When a Ga atom (bonded to 5 O; to 4 O without the defect; 3.10 Å from the defect) at interstitial H (charge -1; as a hydroxyl; nearest metals Ga at 2.3 Å, Ga at 2.6 Å, In at 2.9 Å, Ga at 2.9 Å and Zn at 3.0 Å) in amorphous InGaZnO4 (cooled at 270 K/ps) is calculated with LAK on r²SCAN geometries (remark: such values missed their lab check; a learned potential made the glass; metals trap two of the electrons, and in HSE06 such forms are almost never as stable as charge +1; includes a lasting rearrangement of the glass), the ⁷¹Ga quadrupole coupling C_Q (eQV_zz/h) is -26.8 MHz.
We ran r²SCAN on a Zn atom (bonded to 4 O; to 5 O without the defect; 3.80 Å from the defect) at an O vacancy holding one H (charge +1; as H on metal; the missing O was bonded to 1 In, 1 Ga and 2 Zn; nearest metals Zn at 1.9 Å, Ga at 1.9 Å, In at 2.2 Å, Zn at 2.4 Å and In at 3.4 Å) in amorphous In-Ga-Zn-O (In:Ga:Zn = 1:1:2) (remark: not checked against measurements; a learned potential made the glass; without the cell's charged background, about 0.2 eV higher per unit of positive charge; with the core hole its sign may differ) and found that its Zn 1s binding energy shift without final-state effects, relative to the Zn average in the defect-free film is -0.06 eV and its initial-state ΔBE(Zn 1s) vs. the same atom without the defect is 0.14 eV.
We ran r²SCAN on a H interstitial defect next to an O interstitial defect in 4H-SiC (4H polytype, charge +1, Cs symmetry, local vibrational mode: the highest of 7, mainly a stretch of C-H) and found that its proportion of the vibrational mode's kinetic energy localised on the hydrogen of the defect is 0.93, its fraction of the mode's kinetic energy on a C atom 1.09 Å from the defect's H atom is 0.07 and its angle between the c axis and the displacement of the defect H atom is 40 deg.
We ran ωB97X-D3(BJ) on the gas-phase reaction Mo(CO)5 + Si(OH)(NH2)3 → MoH(OSi(NH2)3)(CO)5 (second reactant: a molecular model of a silanol on nitride; surface modeled: silicon nitride) (remark: the pair has a much lower bound form, so the molecule may stay on the site instead; the product's new H bridges the metal and a ligand's carbon) and found that its change in entropy from reactants to products at 298 K and 1 bar is -177.0 J/(mol K) and its ZPE correction to ΔH_rxn is -4.9 kJ/mol.
When silicon–hydrogen bond cleavage by the OH⁻ ion in water for silicon modeled as a Si(SiH₃)F₂-H cluster (3 additional explicit H₂O, etchant at 1 mol L⁻¹, alternative pathway (associative) rather than the lowest found) is calculated with ωB97M-V/C-PCM//B3LYP-D4 (remark: this method missed its lab check; rough, as a constrained structure stands in for a saddle), the Gibbs free energy of activation ΔG‡ at 25 °C for the greatest climb from the reactants or any previously reached minimum is 74.2 kJ/mol.
When the process HF + Si(NH₂)₂(NHSiH₃)₂ → SiH₃(NH₂) + SiF(NH₂)₂(NHSiH₃) in the aqueous phase (1 mol dm⁻³ in pure water, undissociated forms, no explicit solvent) is calculated with DLPNO-CCSD(T)/CBS//B3LYP-D4 plus ωB97M-V/SMD solvation (remark: checked against only a few measurements; the continuum hydrates HF too weakly), the Gibbs free energy change for the reaction at 25 °C is -80.0 kJ/mol.
We ran r²SCAN-D4//ωB97X-D3(BJ) on the gas-phase dissociation W(CO)4(NCMe) → W(CO)3(NCMe) + CO (NCMe: acetonitrile) (remark: not checked against measurements) and found that its 0 K bond dissociation energy is 2.02 eV.
When the reaction Ru(cyclo[CH2CHCHCHCHCH])(cymene)* → Ru(cymene)* + cyclo[CH2CHCHCHCHCH]* on Ru(0001) (cymene: p-cymene) is calculated with rev-vdW-DF2 (remark: this method puts whole depositions too far uphill), the ΔrE for separately adsorbed species is -0.69 eV.
We ran r²SCAN+rVV10 on SiH₄ on the 2×1 reconstructed Si(100) surface terminated by one H per dimer atom (undissociated, 0.85 molecules/nm²) (remark: not checked against measurements) and found that its E_ads (negative for stable adsorption) is -0.19 eV.
We ran transition-state theory on r²SCAN+rVV10 on the etch step *MoO2 + *O → MoO3(g) (the Mo is an adatom, and takes O from the terrace) on Mo(110) with 3.6 O per nm² on its terrace (1.12 nm² cell) (remark: not checked against measurements; a lower path may exist; the products lie above the transition state) and found that its log10[k(25 °C)/s⁻¹] for crossing the barrier is -10.2, its log10[k(250 °C)/s⁻¹] for crossing the barrier is -0.1 and its log10[k(600 °C)/s⁻¹] for crossing the barrier is 5.2.
We ran rev-vdW-DF2 on Ru in place of one Co atom 0.7 Å below the Si-terminated CoSi2(111) surface and found that its z(Ru) − z(top atoms of clean surface) is -0.48 Å, its shift of Ru from its lattice site is 0.21 Å, its distance between Ru and the closest Si atom is 2.39 Å, its Ru Bader charge is -1.25 e and its largest atomic displacement in the host lattice is 0.17 Å.
We ran r²SCAN on HSE06 geometries on a C substitutional on O next to a C substitutional on O in monoclinic Ga₂O₃ (charge -1, spin 1/2, on the O site with 3 Ga at a mean 1.87 Å and the O site with 3 Ga at a mean 1.87 Å, about C2h symmetry, nucleus: Ga with 5 O at 1.96 to 2.25 Å and 1 C at 1.99 Å, 1.99 Å from the atom with the most spin, mean of 2 alike) (remark: the isotropic part lacks core polarization; in a test radical the isotropic part was over 25% off the all-electron value) and found that its gallium-69 contact hyperfine constant is -91.7 MHz and its b(⁶⁹Ga) (axial hf term, A∥ = a + 2b) is 1.66 MHz.
We ran rev-vdW-DF2 on the surface reaction Ir(CH₂CHCH₂)(CO)₃(a) → Ir(CO)₃(a) + CH₂CHCH₂(a) over Si-terminated IrSi(011) (axes b < a < c) (remark: this method puts whole depositions too far uphill) and found that its ΔrE for separately adsorbed species is -1.07 eV.
We ran RPBE//rev-vdW-DF2 on the reaction Rh(C2H4)2(acac)* → Rh(CH3C(O)CHC(CH2)O)(C2H4)2* + H* on Rh(111) (acac: acetylacetonate) (remark: it probably has a faster way to split) and found that its transition-state energy relative to the gas-phase reactant is 1.02 eV.
We ran PBEsol ΔSCF on r²SCAN+rVV10 geometries on a Zr atom (in C11H24N3Zr; bonded to 3 N and 5 C, and to O of the surface) of reacted ZrCp(NMe2)3 (turned into C11H24N3Zr (with H from the slab, on O)) on low-cristobalite SiO₂ (101) facet terminated by single silanols at 4.9/nm² (adsorbed at a surface density of 0.61 × 10¹⁴ per cm²) (remark: its lab check passed, but had no case like this; its calibration, in a metal, may not carry over; other products may be lower; less sure for a transition metal in a compound) and found that its BE(Zr 3d5/2) relative to E_vac of the surface prior to adsorption (single-line experimental calibration) is 186.14 eV.
When an O atom (bonded to 2 Hf at 2.11 to 2.23 Å and 2 Zr at 2.13 to 2.22 Å; 2.4 Å from the defect's centre; 5.0 Å into the orthorhombic Hf0.5Zr0.5O2 from the interface) at an O vacancy (charge -2; 5.7 Å into the orthorhombic Hf0.5Zr0.5O2 from the interface) in a stack of o-Hf₀.₅Zr₀.₅O₂(100) on a-SiO₂ is calculated with HSE06 ΔSCF (remark: atoms' shifts narrowly missed their lab check; one small model of the interface; the alloy is an ordered stand-in), the core-level O 1s binding-energy shift (relative to the mean line inside the orthorhombic Hf0.5Zr0.5O2 without the defect) is -0.19 eV.
When Br on O's site in alpha-Al2O3 (space group R-3c) (net spin 1 μB at charge +2 and 0 μB at charge +1, in a metastable form at charge +2) is calculated with r²SCAN (remark: one charge is never the lowest (negative U); one charge would lose its carrier to a band; such energies were too low in their lab check), the vertical emission energy for recombination of a conduction band electron with the defect in charge state +2 is 6.51 eV and the vertical absorption energy for exciting a valence band electron to the defect at charge +2 is 0.64 eV.
When Ti-O bond breaking by HF(aq) plus H₃O⁺(aq) in TiO₂ modeled as a Ti(OH)₃-OTi(OH)₃ cluster (pathway with the new ligand coordinating to the metal first, 3 additional explicit waters, preformed etchant complex at 1 mol/L) is calculated with ωB97M-V/SMD//B3LYP-D4 (remark: this method missed its lab check; includes the metal's uptake of water; the metal may hold too few waters; forms with a further bridge, which can be much lower, were left out), the Eel(product complex) − Eel(separated reactants) is -129.7 kJ/mol.
We ran ωB97M-V//r²SCAN+rVV10 on acetylacetone (enol) adsorbed on hydroxylated monoclinic HfO2(-111), with 2.3 terminal OH, 2.3 bridging OH and 2.3 H2O per nm² (coverage 0.76 per nm², reacted: split into C5H7O2 (on Hf) and H (on O), 1 O-H bond opened) (remark: not checked against measurements; other products may be lower) and found that its adsorption energy of the reacted state relative to the gas-phase molecule (negative if exothermic) is -1.48 eV.
We ran scalar-relativistic Hartree-Fock on a free pair of neutral niobium and tin atoms (lowest electronic state found, head-on collision, vs. center-of-mass energy) (remark: not checked against measurements) and found that its turning-point distance for a collision energy of 1 eV is 2.282 Å, its turning-point distance for a collision energy of 3 eV is 2.104 Å, its turning-point distance for a collision energy of 10 eV is 1.831 Å, its turning-point distance for a collision energy of 30 eV is 1.544 Å, its turning-point distance for a collision energy of 100 eV is 1.225 Å and its turning-point distance for a collision energy of 300 eV is 0.948 Å.
We ran ωB97M-V//ωB97X-D3(BJ) on the gas-phase dissociative electron attachment e⁻ + ZnCl(iPr-amd) → Zn(iPr-amd) + Cl⁻ (iPr-amd: N,N'-diisopropylacetamidinato) (remark: not checked against measurements) and found that its thermochemical reaction threshold ΔE(0 K) is 1.15 eV.
When gaseous In(vinyl) (name: vinylindium) is calculated with binary-encounter-Bethe (BEB) theory on Hartree-Fock orbitals with an ωB97M-V threshold (remark: not checked against measurements), the total ionisation cross section σ_ion for 8 eV electrons is 0.0792 Å², the total ionisation cross section σ_ion for 10 eV electrons is 0.714 Å², the total ionisation cross section σ_ion for 12 eV electrons is 1.58 Å², the total ionisation cross section σ_ion for 15 eV electrons is 2.95 Å², the total ionisation cross section σ_ion for 20 eV electrons is 4.93 Å² and the total ionisation cross section σ_ion for 30 eV electrons is 7.42 Å².
We ran HSE06 on r²SCAN geometries on a Ga atom (bonded to 4 O; 3.68 Å from the defect) at interstitial H (charge -1; as H on metal; nearest metals Ga at 1.6 Å, Ga at 2.5 Å, Zn at 2.8 Å, Zn at 2.9 Å and Zn at 3.4 Å) in amorphous In-Ga-Zn oxide (In:Ga:Zn = 1:3:2) (remark: such values missed their lab check; a learned potential made the glass; usually not the lowest form at this charge; includes a lasting rearrangement of the glass) and found that its ⁷¹Ga quadrupole coupling C_Q (eQV_zz/h) is 20.1 MHz.
When Cr on Si's site in beta-Si3N4 (space group P63/m) (charge -1, spin 3/2, about Cs symmetry, nucleus: Si with 4 N at 1.70 to 1.75 Å, 3.13 Å from the atom with the most spin, mean of 2 alike) is calculated with HSE, the Voronoi atomic spin population ρ is 0.008 electrons, the local s-channel spin population (PAW-sphere projection) is 0.003 electrons, the p-projected spin magnetization within the atom's PAW sphere is 0.004 electrons and the d-orbital spin population in the atom's PAW sphere is 0.001 electrons.
When O interstitial near the SiO₂/Si₃N₄ interface (5.5 Å into the amorphous SiO2 from interface 1, bonded to 2 Si at charge 0, bonded to 2 Si at charge -2, Fermi level at the VBM of amorphous Si3N4, against O2 molecules) is calculated with HISS (remark: one site in one model; not checked against measurements), the formation energy for a defect charge of -1 is 3.09 eV.
When the gas-phase reaction Re(SiH3)(CO)5 → Re(CO)5 + SiH3 is calculated with a collision-limit estimate on ωB97M(2)//PBE0-D3(BJ) (remark: not checked against measurements), the log10(k∞,max/s⁻¹) at 200 °C is -14.6, the log10(k∞,max/s⁻¹) at 300 °C is -8.8 and the log10(k∞,max/s⁻¹) at 400 °C is -4.7.
We ran DD-r²SCAN on a H interstitial defect next to a H interstitial defect in zinc-blende CdTe (space group F4̄3m) (most stable geometry for each charge state) (remark: not checked against measurements) and found that its lowest principal value of the force dipole tensor at defect charge q = 0 (positive when it dilates the crystal) is 1.2 eV, its middle principal value of the elastic dipole tensor Pij at q = 0 (positive = expands the crystal) is 1.6 eV and its largest principal value of the elastic dipole tensor in charge state 0 (positive for lattice expansion) is 1.6 eV.
We ran binary-encounter-Bethe (BEB) theory on Hartree-Fock orbitals with an ωB97M-V threshold on gaseous ZnHCl (name: chlorohydridozinc) (remark: not checked against measurements) and found that its peak total electron-impact ionisation cross-section is 6.54 Å² and its E(σ_max) for electron-impact ionization is 72 eV.
When wurtzite AlN with Ti on 2.08% of the cation sites and C on 2.08% of the anion sites (stress-free, one quasi-random Al47TiCN47 cell) is calculated with HSE (remark: not checked against measurements), the cell parameter a is 3.114 Å and the lattice parameter c is 4.967 Å.
When B at the coincidence interface of Mo(110) with Si-terminated 3C-SiC(111) (one solute atom per 0.84 nm², matched at 6:5 surface cells, rotated by 19.5°, SiC strained by 2.3% and 0.2%) is calculated with RPBE (remark: not checked against measurements; an idealized interface, with no sites tried inside the SiC), the minimum segregation energy over all sites, relative to an interstitial site in bulk Mo (negative if bound) is -1.89 eV.
When a free pair of neutral lithium and osmium atoms (lowest electronic state found, head-on collision, vs. center-of-mass energy) is calculated with scalar-relativistic Hartree-Fock (remark: not checked against measurements), the turning-point distance for a collision energy of 300 eV is 0.537 Å, the turning-point distance for a collision energy of 1000 eV is 0.3521 Å and the turning-point distance for a collision energy of 3000 eV is 0.2206 Å.
We ran ωB97M(2)//PBE0-D3(BJ) on the gas-phase reaction SiH3(OtBu) → SiH3(OH) + Me2C=CH2 (remark: not checked against measurements) and found that its ΔrH(298 K) is 62.5 kJ/mol.